According to DFT-r2SCAN, silicon solute at the Σ11[1-10](113) symmetrical tilt grain boundary in face-centered cubic aluminum (solute on the Al site 2.5 Å away from the interface plane, boundary area of 0.93 nm² per solute atom) (remark: this method missed its lab check) has an E_seg relative to a substitutional site in bulk Al (negative if bound) of -0.03 eV.